| Crystal | Space group | Functional | Result |
|---|---|---|---|
| Eu3GaO | I4/mcm | DFT-r2SCAN | total density of states (TDOS) at E_F 1.17 per eV per atom |
| PaBiK2O6 | P4/mmm | DFT-r2SCAN | V/N 15.5 Å^3/atom |
| IrLaO | Cmcm | DFT-r2SCAN | net spin moment 0.00 μB per atom |
| PdTeS | P3m1 | r²SCAN+rVV10 | V/N 20.4 Å^3/atom |